Calculated properties

- 4-atom Nb cluster on bare β-Si3N4(0001), lowest form found, unreacted with the surface: rev-vdW-DF2 (remark: the same calculation in r2SCAN+rVV10 missed its lab check; an atom lies within the surface; the program warned about an electronic state; a cluster fell apart in this method; the surface is metastable, as it has a lower form) binding energy per atom against free atoms (positive if bound) 7.22 eV
- hydroxylated monoclinic ZrO2(-111), with 4.5 bridging OH per nm², ordered monolayer of the silanetriol C12H28O3Si (O-H* + R-Si(OH)3 → O-Si(OH)2R* + H2O, R = dodecyl), 2.25 molecules per nm², 1 per cell: rev-vdW-DF2 (remark: not checked against measurements; the silanes aren't cross-linked; protons moved, so the layer isn't quite the equation's product; includes a rearrangement of the surface) reaction energy per molecule (from the uncoated surface and the gas, negative if favourable) -2.32 eV, reaction energy per area (from the uncoated surface and the gas, negative if favourable) -5.2 eV/nm²
- clean rutile SnO2 (110) surface, ordered monolayer of the phosphonic acid C4H11O3P (R-PO(OH)2 → RPO3H* + H*, R = butyl, H* on a surface anion): optB88-vdW on rev-vdW-DF2 geometries (remark: not checked against measurements; sensitive to the slab's thickness; a small difference, which magnifies errors; at one density or more, a proton has passed between the heads, so the equation gives their average form; at one density or more, protons moved, so the layer isn't quite the equation's product) reaction energy per added molecule (on going from 2.33 to 3.11 per nm², negative if favourable) -2.4 eV
- reaction Pt(CH2CHCH2)2(g) → Pt(s) + 7/4 CH2CCH2(g) + 3/4 CH4(g): r2SCAN+rVV10//rev-vdW-DF2 (remark: this method missed its lab check, putting depositions too far uphill) electronic reaction energy 0.73 eV, reaction free energy with each gas at 1 bar (200 °C) -0.61 eV, reaction free energy with each gas at 1 bar (300 °C) -0.86 eV, reaction free energy with each gas at 1 bar (400 °C) -1.10 eV
- BAs (F-43m) with 6.25% of the As atoms replaced by S (2.3×10²¹ cm⁻³), periodic array of neutral dopants, at the undoped r2SCAN lattice, no spin-orbit coupling: r²SCAN (remark: not checked against measurements; the Fermi level is uncertain) Fermi level above the conduction band edge 0.416 eV
- short-circuited ZrB2(0001)/Ga0.67Sc0.33N(0001)/ZrB2(0001) capacitor with a wurtzite film and B-terminated electrodes, 8 cation planes thick, ordered alloy with zigzag chains of the rarer cation, AlB2-type ZrB2 strained to fit the film, abrupt single-domain model: LDA on r2SCAN+rVV10 geometries (remark: the same calculation in HSE06 missed its lab check) electron barrier (interface that the polarization points away from) 1.13 eV, electron barrier (interface that the polarization points toward) 1.99 eV, hole barrier (interface that the polarization points away from) 1.98 eV, hole barrier (interface that the polarization points toward) 1.11 eV
- a-InGaZnO (In:Ga:Zn = 1:3:2), Zn atom (bonded to 5 O; 3.05 Å from the defect) at an O vacancy (charge +2; the missing O was bonded to 1 In and 2 Ga; nearest metals In at 2.2 Å, Ga at 2.4 Å, Ga at 2.8 Å, Ga at 2.9 Å and Zn at 3.0 Å): HSE06 on r2SCAN geometries (remark: such values missed their lab check; a learned potential made the glass) quadrupole coupling C_Q of ⁶⁷Zn -18.4 MHz
- thermal ALD of HfSi on Si-terminated HfSi(210) (axes b < c < a) from HfCpCl3, then SiH3N(CH3)2, doses: 10 Pa for 2 s then 100 Pa for 10 s, with 5 s purges: a mean-field microkinetic model on rev-vdW-DF2 (worse than guessing on published processes) (remark: this model missed its lab check; the model has no sink for the precursor's carbon, so any that stays limits growth; no growth of HfSi, with solid Si3N4 favoured; that may be false, as this functional puts deposition too far uphill) net Hf growth per cycle (100 °C) 0.00 atoms/nm², net Si growth per cycle (100 °C) 0.00 atoms/nm²
- subsurface interstitial F under the Cu(111) surface, the most weakly bound atom of an adsorbed layer of 5.9 F atoms/nm² (3 per cell), with the others left on the surface, most stable site 2.15 to 4.3 Å deep: r2SCAN+rVV10 on rescaled rev-vdW-DF2 geometries (remark: the same calculation in rev-vdW-DF2 missed its lab check on pure metals; a host atom moved far off its site; metastable, as a structure with a displaced host atom lies lower) energy relative to F on the surface 3.06 eV
- Cl on O's site in amorphous In-Ga-Zn oxide (In:Ga:Zn = 2:3:1), at an O site originally bonded to Ga at 1.84 Å, Ga at 1.85 Å, In at 2.16 Å: DD-PBE0 (remark: a learned potential made the glass; not checked against measurements; one site in one model) Fermi level, counted upwards from the conduction band minimum, at which the ion takes two electrons and parts into a neutral O vacancy and a distant ion (charge +1) -0.46 eV
- bare Ir(111) surface, ordered monolayer of the thiol C6H5F9S (R-SH → RS* + ½ H2, R = 1H,1H,2H,2H-perfluorohexyl), 2.62 molecules per nm², 1 per cell: optB88-vdW on rev-vdW-DF2 geometries (remark: not checked against measurements; a thicker slab probably binds a little more strongly) reaction energy per molecule (from the uncoated surface and the gas, negative if favourable) -2.39 eV
- β-Ga2O3 (C2/m) with Ta on 2.5% of the Ga sites (9.5×10²⁰ cm⁻³), periodic array of neutral dopants, site beside 6 O, at the undoped r2SCAN lattice, site symmetry m, no spin-orbit coupling: LAK on r2SCAN geometries (remark: not checked against measurements) magnetic moment per dopant 0.99 μB, magnetic moment on Ta 0.72 μB, magnetic moment on Ta's neighbors 0.01 μB
- the gas-phase dissociative electron attachment e⁻ + AsMe2(OtBu) → AsMe(OtBu) + CH3⁻: r2SCAN-D4//ωB97X-D3(BJ) (remark: not checked against measurements) thermochemical threshold energy at 0 K 2.58 eV
- pristine Cu2O (111) facet, Si atom (in C8H21N2Si; bonded to H and 2 N, and to O of the surface) of reacted SiH2(NHtBu)2 (split into C8H21N2Si (on Cu and O) and OH (with O from the slab, with no bond to the surface)), coverage 0.81 per nm²: r2SCAN ΔSCF on r2SCAN+rVV10 geometries (remark: its lab check passed, but had no case like this; another termination may be more stable; the surface is metastable, as it has a lower form; includes a rearrangement of the slab; other products may be lower) core-level Si 2p3/2 binding energy (from the vacuum level of the adsorbate-free surface, calibrated to one measured line) 106.98 eV
- reaction Ni(EtCp)2(g) + 37/2 O2(g) → Ni(s) + 14 CO2(g) + 9 H2O(g): r2SCAN+rVV10//rev-vdW-DF2 (remark: this method missed its lab check, putting depositions too far uphill) electronic reaction energy -75.99 eV, reaction free energy with each gas at 1 bar (200 °C) -77.40 eV, reaction free energy with each gas at 1 bar (300 °C) -77.78 eV, reaction free energy with each gas at 1 bar (400 °C) -78.18 eV
- dissociation of adsorbed AlH(CH3)F into adsorbed AlH(CH3) and F on the Al/Ru-terminated RuAl(110) surface: r2SCAN+rVV10//rev-vdW-DF2 (remark: the same calculation in rev-vdW-DF2 missed its lab check; the slab's lower magnetic state isn't used; the top lies below the separated reactants or products) activation barrier from the adsorbed reactant 0.37 eV, energy of the transition state relative to the gas-phase reactant -2.75 eV
- SnF4(001), reaction Sn* + 4 F* + en(g) → Sn vacancy + SnF4(en)(g) (en = ethylenediamine) at a top Sn atom (originally bonded to 6 F), 1.65 nm² cell: rev-vdW-DF2//r2SCAN+rVV10 (remark: not checked against measurements) overall reaction energy per atom removed 1.10 eV
- free-standing (001) slab of antipolar orthorhombic (Pbca) Hf0.5Zr0.5O2 with 6 cation layers, indexed on a 10.0 × 5.2 × 5.1 Å cell, Hf and Zr in alternate planes, bare, doped with 2 N for O and 1 O vacancy per 53 Å² cell, dopants in the second cation layer: one-shot HSE06 on r2SCAN+rVV10 orbitals and geometries (remark: not checked against measurements; includes a lasting rearrangement of the host; includes a move of the O vacancy to the surface; the k-mesh can miss a band edge) ionisation energy (face near the dopants) 7.99 eV, ionisation energy (far face) 7.40 eV, electron affinity (face near the dopants) 3.30 eV, electron affinity (far face) 2.72 eV, calculated band gap (counting any surface states) 4.69 eV
- rearranged form of fluorinated wurtzite ZnO(10-10), with F, recoil ejection of F from the surface, kick along the outward normal to the F atom, which has 3 F-Zn bonds to the surface and lies 1.93 Å below the highest atom, 1.34 nm² cell at 0 K, one trajectory after a recoil of 7.238 eV: r2SCAN molecular dynamics rise of the F (at 6.35 fs) 0.54 Å, rise of the F (at 13.07 fs) 1.07 Å, rise of the F (at 19.28 fs) 1.52 Å, rise of the F (at 27.92 fs) 2.05 Å, rise of the F (at 38.43 fs) 2.58 Å, rise of the F (at 49.03 fs) 3.02 Å
- CoSi (P2_13), one H atom captured by the Co monovacancy, H next to 2 Co and 1 Si, including the vacancy's formation, H taken from H2 gas, removed Co referred to the pure element: r2SCAN+rVV10 on rescaled r2SCAN geometries (remark: not checked against measurements) solution energy (without zero-point energy) 1.93 eV, solution energy (with zero-point energy from r2SCAN) 1.98 eV
- monoclinic HfO2 (P2_1/c), S dopant on an O site complexed with a Ca dopant on a Hf site, charge +2, on the O site with 3 Hf at 2.04 to 2.14 Å: r²SCAN (remark: such values missed their lab check) initial-state O 1s binding-energy shift from the perfect crystal (one atom 4.7 Å from the defect's centre) 0.70 eV, initial-state O 1s binding-energy shift from the perfect crystal (one atom 5.8 Å from the defect's centre) 0.85 eV
- H interstitial near the Al2O3–Si(001) interface, 3.7 Å into the Si from interface 1, the upper (001) face of Si against Al2O3, bonded to 2 Si at charge +1, bonded to 1 Si at charge -1: TASK (remark: one site in one model; the same calculation in HSE06 missed its lab check) transition level above valence band of Si (0/-1) 0.74 eV
- Co (Fm-3m), free-standing (111) slab, 4 nm thick,, 20 atomic layers: RPBE on rescaled PBEsol geometries (remark: this method missed its lab check on elements' work functions) work function 4.81 eV
- BAs (F-43m), under a constant hydrostatic tension of 2 GPa, in shear on (111) along [11-2], other stresses relaxed, stress and strain counted from the hydrostatic state: r²SCAN strain enthalpy (at 1.4% shear strain) 1.0 meV/atom, strain enthalpy (at 3.5% shear strain) 6.2 meV/atom, strain enthalpy (at 7% shear strain) 24.3 meV/atom, strain enthalpy (at 10.5% shear strain) 52.9 meV/atom, strain enthalpy (at 14% shear strain) 90.7 meV/atom, strain enthalpy (at 17.5% shear strain) 135.8 meV/atom